| compound | symmetry | functional | calculated energy gap [eV] |
|---|---|---|---|
| AuInSb | P3m1, #156 | MS2 | 0.00 |